Computed values

* 10H-SiC in P3m1, #156, point defect P_{Si}, 1c position, (x, y, z) = (2/3, 1/3, 0.7): HSE06 ε(0/1+) − E_v 2.84 eV, E_c − ε(0/1+) 0.07 eV [observed: SiC (6H, P63mc): defect level below the conduction band 73.5 meV (for P, donor, one of three levels); SiC (phase not stated): defect level below the conduction band 120 meV (for P, donor, cubic site)]
* AuPO₄(111̄) surface in C2/c, #15, top layer O (out of PO₂), then PO (out of PO₂) and O, from the bulk band edges: r2SCAN EA 5.87 eV
* intermetallic Sc₂Co(101) surface in I4/mcm, #140, top layer a half layer of Co, then Sc: r2SCAN isotropic part of the surface stress tensor (positive for tension) 1.3 N/m
* MgTi₂O₂(PO₄)₂ in P2₁/c, #14, point defect Al_{Ti}: r2SCAN with HSE06 band edges ZPL (e⁻ capture at q = 0) 3.20 eV, Franck–Condon shift for electron capture at charge 0 1.65 eV, avg. phonon energy (e⁻ capture at q = 0) 66 meV, lower bound on the Huang–Rhys factor S for electron capture in charge state 0 24.8, classical electron capture barrier ΔE_b (initial charge 0) 0.37 eV, peak emission energy E_em for electron capture at charge 0 (if radiative) 1.55 eV